PET-OMAD-S (machine-learned potential) run on Bi4Sb2Te3S6, sheet finished: mixing enthalpy ΔH_mix with respect to Bi4Sb2Te9 and Bi4Sb2S9 in the same 2D structure = 31.64 meV per atom
PET-OMAD-S (machine-learned potential) run on Bi4Sb2Te2S7, sheet finished: mixing enthalpy ΔH_mix with respect to Bi4Sb2Te9 and Bi4Sb2S9 in the same 2D structure = 47.47 meV per atom
PBEsol run on Bi4S3Sb2Te6, sheet finished: mixing enthalpy ΔH_mix with respect to Bi4Sb2Te9 and Bi4Sb2S9 in the same 2D structure = 28.05 meV per atom